## diffusion of the O vacancy along the Σ5 (310)[001] symmetric tilt grain boundary in rock-salt MgO, defect charge state 0
DD-PBE0 results
remark: the same calculation in r2SCAN missed its lab check; not relaxed in its magnetic state
ΔE_seg (reference: same defect in bulk MgO, negative = segregation favored): -0.61 eV